Tl2BaNp3O12 (space group C2/m)
functional: r2SCAN+U
Np 6d electron count per atom (filled states): 1.7
centroid of the occupied Np 6d PDOS (E_VBM = 0): -3.59 eV
Np 5f electron count per atom (filled states): 3.5
centroid of the occupied Np 5f PDOS (E_VBM = 0): -2.15 eV
O 2p electron count per atom (filled states): 4.5
centroid of the occupied O 2p PDOS (E_VBM = 0): -2.46 eV